When Mo(C6H6)2 adsorbed on NH-precovered Mo(110) with 4.6 NH per nm² (A = 1.75 nm²) is calculated with rev-vdW-DF2 (remark: this method missed its lab check on clean surfaces), the E_ad (negative = bound) is -1.46 eV and the coverage-induced change in adsorption energy from the clean surface (positive if weaker) is 0.57 eV.
When the reaction Mg-O + H2O → Mg-OH + H-O of one molecule with one Mg-O bond in MgAl2O4 glass (at one typical 2.08 Å bond of the attacked MgO5 unit, leaving-group O attached to 1 Al and 3 Mg, its other bonds at 89°, 109° and 128° to this one) is calculated with transition-state theory on r²SCAN+rVV10 (remark: not checked against measurements; a learned potential made the glass; other bonds change too; the search is unsure in glasses with a metal; includes the molecule's move from another atom, where it may react more easily; no tunnelling or back reaction), the log₁₀ of the elementary-step rate constant in s⁻¹ once the molecule has reached the bond, at 400 °C is 7.5 and the log₁₀ of the elementary-step rate constant in s⁻¹ once the molecule has reached the bond, at 900 °C is 9.9.
We ran ωB97X-D3(BJ) on gaseous Ni(O2CH)2⁺ (doublet, cation of: bis(formato)nickel) and found that its Ni partial atomic charge (Hirshfeld) is 0.73 e, its Hirshfeld charge on each formato ligand is 0.13 e, its Hirshfeld spin density on Ni is 1.13 and its Hirshfeld spin population on each formato ligand is -0.06.
When AlN (wurtzite), Zn content 25% and W content 8.33% of cation sites (fully relaxed, single Al32Zn12W4N48 SQS) is calculated with HSE06 hybrid DFT (remark: the same calculation in r2SCAN+rVV10 missed its lab check), the ε_∞ perpendicular to c is 4.97 and the ε_∞,∥ is 5.20.
We ran transition-state theory on optB88-vdW//r²SCAN+rVV10 on the reaction MoCl5 → MoCl4* + Cl* at a full inhibitor layer of 3-hexyne (bound by hexyne → C6H9* + ½ H2; 2.7 per nm²) on Cu(111) (clean surface) (A = 1.48 nm², P = 10 Pa) (remark: not checked against measurements; from a constrained structure, not a true saddle; the inhibitors move aside, over an unknown barrier; with estimated vibrations) and found that its log10 of the reverse rate constant in s⁻¹ at 400 °C is 12.0 and its log₁₀ of the forward reaction rate per surface site (s⁻¹) at 400 °C, back reaction ignored is 4.1.
We ran scalar-relativistic r²SCAN on an isolated pair of neutral Br and Re atoms (lowest electronic state found, spin-unrestricted) and found that its number of excess majority-spin electrons at a distance of 1.4 Å is 0.00, its number of excess majority-spin electrons at a distance of 1.5 Å is 2, its number of excess majority-spin electrons at a distance of 1.6 Å is 4, its number of excess majority-spin electrons at a distance of 1.8 Å is 4, its number of excess majority-spin electrons at a distance of 2 Å is 4 and its number of excess majority-spin electrons at a distance of 2.2 Å is 4.
We ran harmonic transition-state theory on RPBE//rev-vdW-DF2 on the reaction SiHBr3* → SiHBr2* + Br* on Si-terminated C49-TiSi2(021) (axes a < c < b) (remark: the saddle is mainly another motion than the bond's breaking; further bonds break past the saddle; the reactant is unbound in this method, so this means little) and found that its log10(k_1/s⁻¹), forward step, T = 200 °C is 7.4, its log10(k_1/s⁻¹), forward step, T = 300 °C is 8.3 and its log10(k_1/s⁻¹), forward step, T = 400 °C is 8.9.
We ran scalar-relativistic MP2 on an isolated pair of neutral Mo and I atoms (lowest electronic state found, head-on collision, by centre-of-mass energy) (remark: not checked against measurements) and found that its turning-point distance for a collision energy of 1 eV is 2.028 angstrom, its turning-point distance for a collision energy of 3 eV is 1.944 angstrom, its turning-point distance for a collision energy of 10 eV is 1.770 angstrom, its turning-point distance for a collision energy of 30 eV is 1.540 angstrom, its turning-point distance for a collision energy of 100 eV is 1.245 angstrom and its turning-point distance for a collision energy of 300 eV is 0.971 angstrom.
When B_i in zinc-blende CdS (chemical potentials referenced to the elemental phases) is calculated with r²SCAN with HSE06 band edges (remark: a lower state may be missing; an unsure finite-size correction; not checked against measurements), the defect formation enthalpy with the Fermi energy at midgap is 1.94 eV and the favoured charge state with the Fermi energy at the middle of the band gap is 3 e.
We ran HSE06-D3(BJ)//r²SCAN+rVV10 with a CCSD(T) cluster correction on the etch step (*O)SiF3 + ClF3(g) → *OClF2 + SiF4(g) (ClF3 breaking the last Si-O back bond; once the site has reacted with 1 HF) on a-SiO2 with 4.1 F atoms/nm² (at the silicon atom originally bound to fluorine at 1.56, 1.57 and 1.57 Å and to oxygen at 1.61 Å, with the 1.61 Å bond being cleaved, 1.45 nm² slab model) (remark: not checked against measurements; a better way to the gas may need less; one patch of a glass that a learned potential made; one site of one small amorphous model; other bonds change too; the surface is metastable, as it has a lower form) and found that its desorption energy E_des of the volatile product is 0.36 eV.
We ran HSE06 on r²SCAN+rVV10 geometries on a free-standing (101) film of 5 cation layers cut from polar orthorhombic (Pca21) ZrO2 (polar axis c, bare, faces named by its polarization as cut) (remark: not checked against measurements; the film left that phase as it relaxed, and what it became depends on the search) and found that its slab energy in excess of the bulk crystal divided by the total area of both surfaces is 1.575 J/m², its total energy relative to the bulk m-phase (P21/c) is 791.8 meV per cation and its ΔE_vac (P+ surface minus P− surface) is 0.00 eV.
When HfCl4 adsorbed on a full inhibitor layer of butylphosphonic acid (bound by BuPO3H2 + OH* → PC4H10O3* + H2O; 4.7 per nm²), less one molecule per cell, on OH-terminated amorphous Ta2O5 (4.7 OH nm⁻²) (supercell area of 1.27 nm²) is calculated with r²SCAN+rVV10 (remark: one patch of a glass that a learned potential made; the reference layer relaxed to a lower form; the slab has a lower form), the minimum Cl(molecule)–H(inhibitor) distance is 2.09 angstrom, the minimum Hf(molecule)–O(inhibitor) distance is 2.04 angstrom, the Hf height of the precursor above the pristine layer's top heavy atom is -1.7 angstrom and the adsorbate net charge from Bader analysis is -0.08 e.
We ran transition-state theory on optB88-vdW//r²SCAN+rVV10 on the reaction RuCp2 → C10H9Ru* + H* (by C-H scission, on the surface's metal atoms; RuCp2 = bis(cyclopentadienyl)ruthenium) at a full inhibitor layer of aniline (bound by aniline → C6H6N* + ½ H2; 4.5 per nm²), less one molecule per cell, on TiN (100), bare (A = 1.78 nm², P = 10 Pa) (remark: not checked against measurements; an unconfirmed saddle; with estimated vibrations) and found that its Arrhenius parameter E_a for the rate constant from the adsorbed state at 250 °C is 1.13 eV, its log k (base 10, k in s⁻¹) for the surface reaction from the adsorbed state at 250 °C is 1.8 and its log10 of the probability of reaction per gas-surface collision at 250 °C is -1.1.
When gaseous HfPhCl3 (name: trichloro(phenyl)hafnium) is calculated with B2GP-PLYP-D3(BJ)//ωB97X-D3(BJ) (remark: not checked against measurements), the vertical IP is 9.48 eV, the ionization energy (adiabatic) is 8.96 eV, the E(neutral) − E(anion) with both at the neutral equilibrium geometry is 0.57 eV, the electron affinity E(optimized neutral) − E(optimized anion) is 0.85 eV and the vertical detachment energy of the anion is 1.70 eV.
We ran r²SCAN on r²SCAN+rVV10 geometries on a C atom (in C6H18N3Si; bonded to 3 H and N; C-N 1.48 Å; one of 5 alike) of reacted SiH(NMe2)3 (split into C6H18N3Si (on Ir) and H (on Ir)) on bare Ir(111) slab (coverage = 0.98/nm2) (remark: other products may be lower) and found that its net Bader charge of the carbon atom in the ground state is 0.30 e, its Q_Bader of C (final state, incl. core-hole charge) is -0.81 e, its Bader electrons gained by the adsorbate upon core-hole creation (overestimates the charge transfer) is 0.57 and its range (max − min) of C 1s shifts over like atoms in the initial-state approximation is 0.09 eV.
We ran PBEsol ΔSCF on HSE06+D3(BJ) geometries on an O atom (bonded to 4 Hf at 2.06 to 2.44 Å; 4.2 Å from the defect's centre; 4.0 Å into the amorphous HfO2 from the interface) at an O vacancy (charge +2; 6.1 Å into the amorphous HfO2 from the interface) in a stack of single-layer MoS2 with an amorphous HfO2 overlayer (remark: atoms' shifts narrowly missed their lab check; one small model of the interface; includes a wider rearrangement of the stack) and found that its defect-induced shift in the O 1s binding energy of the same atom is 0.81 eV, its initial-state O 1s binding energy shift relative to the same atom in the defect-free structure is 0.89 eV and its O 1s chemical shift due to final-state effects, relative to the same atom in the defect-free system is -0.08 eV.
When the etch step NF3(g) → F (on 1 Re) + NF2 (on 1 Re) (NF3 breaking its N-F bond) on clean Re(0001) slab (cell area 1.05 nm²) is calculated with rev-vdW-DF2//r²SCAN+rVV10 (remark: not checked against measurements), the energy of adsorption before the reaction step (negative if bound) is -0.43 eV and the E(product) − E(separated reactants) is -2.85 eV.
We ran r²SCAN+rVV10 on the reaction Hf* + PMe3(g) → Hf(PMe3)* at the added Hf atom (originally bonded to 6 F) on HfF4(100) with one added HfF4 unit (cell area 1.52 nm²) (remark: not checked against measurements) and found that its ligand-uptake reaction energy is -1.58 eV.
When an H atom (of a hydroxyl; nearest O at 0.968 and 2.80 Å; its O has Zn at 2.00 Å (which has 3 O), Zn at 2.04 Å (5 O)) at interstitial H (charge -1; as a hydroxyl; nearest metals Zn at 2.5 Å, Zn at 2.5 Å, Zn at 3.2 Å, Ga at 3.6 Å and In at 3.6 Å) in low-density amorphous InGaZnO4 (4.75 g/cm³) is calculated with HSE06 on r²SCAN geometries (remark: such values missed their lab check, which had only other elements; a learned potential made the glass; metals trap two of the electrons, and in HSE06 such forms are almost never as stable as charge +1), the ²H quadrupole coupling C_Q (eQV_zz/h) is 0.303 MHz and the η_Q is 0.03.
When Fe_Cu in cuprite (Cu2O) is calculated with HSE06 hybrid DFT (remark: this method missed its lab check on levels), the ZPL of the conduction-band-to-defect transition (initial charge state +1) is 1.05 eV, the lattice reorganization energy λ (e⁻ capture, initial q = +1) is 0.08 eV, the free-to-bound emission peak (radiative electron capture, initial q = +1) is 0.96 eV and the emission linewidth at 300 K for electron capture by the +1 charge state is 0.16 eV.
We ran r²SCAN-D4//PBE0-D3(BJ) on the gas-phase reaction Ru(Me-amd)2(CO)2 → RuH(Me-amd)(CO)2 + CH3NC(CH3)NCH2 (Me-amd: N,N'-dimethylacetamidinate) (remark: not checked against measurements) and found that its ΔH_rxn at 298 K is 199.9 kJ/mol.
We ran transition-state theory on HSE06-D3(BJ)//r²SCAN+rVV10 on the reaction Hf(NMe2)4 → HfC8H24N4(H)* (in which the surface's O-H bond parts, with what it took from the surface in brackets; Hf(NMe2)4 = tetrakis(dimethylamido)hafnium) at a full inhibitor layer of acetylacetone (enol) (bound by Hacac + OH* → C5H7O2* + H2O; 3.3 per nm²), less one molecule per cell, on OH-terminated amorphous HfO2 (6.7 OH nm⁻²) (A = 1.19 nm², P = 10 Pa) (remark: not checked against measurements; from a constrained structure, not a true saddle; one patch of a glass that a learned potential made; the top may be a constrained point on the way into the layer; with estimated vibrations) and found that its Arrhenius parameter E_a for the rate constant from the adsorbed state at 250 °C is 0.44 eV, its log k (base 10, k in s⁻¹) for the surface reaction from the adsorbed state at 250 °C is 4.5, its log10 of the reverse rate constant in s⁻¹ at 250 °C is 11.4 and its log₁₀ of the forward reaction rate per surface site (s⁻¹) at 250 °C, back reaction ignored is -3.7.
When the reactant complex of the gas-phase reaction Ru(EtCp)(dmpd) + Si(OH)(NH2)3 → Ru(OSi(NH2)3)(dmpd) + EtCpH (singlet; second reactant: a molecular model of a silanol on nitride; surface modeled: silicon nitride; EtCpH: 1-ethylcyclopentadiene, dmpd: 2,4-dimethylpentadienyl) is calculated with ωB97X-D3(BJ), the d(H–C) for the bond formed by the reaction is 3.73 angstrom and the bond order (Mayer) of the H–C bond formed on going from reactants to products is 0.00.
We ran RPBE//rev-vdW-DF2 on Ta(C2H5)F4* → TaF4* + C2H5* on Al-terminated Al3Ta(110) (remark: this method puts whole depositions too far uphill) and found that its reaction energy with each species adsorbed separately is -0.35 eV.
We ran ωB97M-V//ωB97X-D3(BJ) on Ru⁺ formation from Ru(NH3)⁺ via NH3 loss in the gas phase (remark: not checked against measurements; an atom's spin-orbit lowering may be too small) and found that its dissociation energy at 0 K is 1.88 eV.
When 4H-SiC (P63mc) with Sb on 6.25% of the Si sites (3.0×10²¹ cm⁻³) (periodic array of neutral dopants, site beside 4 C (quasi-cubic), at the undoped r2SCAN lattice, site symmetry 3m, no spin-orbit coupling) is calculated with TASK on r²SCAN geometries (remark: not checked against measurements; another form is close in energy, and other methods may prefer it), the free electrons per dopant is 1.
When the gas-phase ion-pair dissociation e⁻ + MoHF2 → MoF2⁺ + H⁻ + e⁻ is calculated with r²SCAN-D4//ωB97X-D3(BJ) (remark: not checked against measurements), the thermochemical threshold E_th(0 K) is 10.86 eV.
We ran r2SCAN meta-GGA on interfacial H in the Cu(111)/Si3N4(0001) coincidence interface (beta polymorph of Si3N4) (areal solute density 1/0.50 nm⁻², commensurate 9:1 surface cells, θ = 0°, ε(Si3N4) = -0.3%, -0.3%) (remark: not checked against measurements; an idealized interface, with no sites tried inside the Si3N4; the fracture surfaces are metastable; the conductor would break within itself first; includes a transfer of charge that parted faces wouldn't have) and found that its energy to move a solute from an interstitial site in bulk Cu to the Si3N4 fracture surface (negative if bound) is -1.41 eV.
When Si-Ge bond breaking by acid hydrolysis (H3O⁺, aqueous) in the Si(GeH3)(OH)2-GeH3 cluster model of SiGe (3 additional explicit water molecules, 1 M etchant, direct pathway without adduct formation) is calculated with PBE0-D3(BJ)/SMD//B3LYP-D4 (remark: this method missed its lab check; probably too high, as the hydronium must stay beside the bond), the Gibbs free energy of association of the separated reactants into the reactant complex at 25 °C is 25.2 kJ/mol, the ΔG(separated reactants → TS1) at 25 °C for Si–Ge cleavage with Si–O formation and H transfer is 122.0 kJ/mol, the G(intermediate) − G(separated reactants) at 25 °C (bond broken, new group on the center) is 106.3 kJ/mol and the Gibbs free energy change from the separated reactants to the product complex at 25 °C is -37.1 kJ/mol.
We ran RPBE on Bi_2 cluster adsorbed on Ru(0001) (lowest-energy structure found, unreacted with the surface) (remark: the same calculation in r2SCAN+rVV10 missed its lab check) and found that its per-atom dissociation energy of the supported cluster into isolated adatoms is 0.04 eV, its binding energy of one atom to the rest of the adsorbed cluster, relative to an isolated adatom (positive if bound) is 0.08 eV and its cohesive energy per atom of the adsorbed cluster, including its bonding to the surface, vs. free atoms (positive = bound) is 3.64 eV.
When CO on Ni-terminated δ-Ni2Si(100), axes b < a < c is calculated with detailed balance with unit sticking on rev-vdW-DF2 (remark: this method missed its lab check on binding energies), the common logarithm of the desorption rate coefficient k_des in s⁻¹ at 200 °C is -3.3, the common logarithm of the desorption rate coefficient k_des in s⁻¹ at 300 °C is 0.0 and the common logarithm of the desorption rate coefficient k_des in s⁻¹ at 400 °C is 2.2.
We ran r²SCAN+rVV10 on the 180° domain wall on the (21-30) plane in wurtzite LiI (an IDB* broken by a kink at every 2.5 cells, which steps forward by shifting these kinks along, with both directions across the polar axis strained by +3%) (remark: this method missed its lab check) and found that its excess length normal to the domain wall is 6 pm.